First-principles data

Formula; Space group; Method; Result
PaAgSbN; P4/nmm, no. 129; r2SCAN; "unscreened plasma frequency 0.64 eV; Fermi-surface rms average of vF 1.96 ×10⁵ m/s; product of resistivity and mean free path 268 ×10⁻¹⁶ Ω m²; plasma frequency along the direction where it is lowest 0.49 eV; largest principal plasma frequency 0.70 eV; best-axis ρλ 227 ×10⁻¹⁶ Ω m²"
Ti4PTe5; C2/m; r2SCAN; "unscreened plasma frequency 2.08 eV; Fermi-surface rms average of vF 2.99 ×10⁵ m/s; product of resistivity and mean free path 36.2 ×10⁻¹⁶ Ω m²; plasma frequency along the direction where it is lowest 1.23 eV; largest principal plasma frequency 3.01 eV; best-axis ρλ 17.6 ×10⁻¹⁶ Ω m²"
Nd2Ir3Ge5; Ibam, no. 72; r2SCAN; "unscreened plasma frequency 2.47 eV; Fermi-surface rms average of vF 3.66 ×10⁵ m/s; product of resistivity and mean free path 32.6 ×10⁻¹⁶ Ω m²; plasma frequency along the direction where it is lowest 2.34 eV; largest principal plasma frequency 2.61 eV; best-axis ρλ 30.4 ×10⁻¹⁶ Ω m²"
Mn3GeN; Pm-3m, no. 221; r2SCAN; "unscreened plasma frequency 3.98 eV; Fermi-surface rms average of vF 4.33 ×10⁵ m/s; product of resistivity and mean free path 15.1 ×10⁻¹⁶ Ω m²; spin polarization of the current 33 %"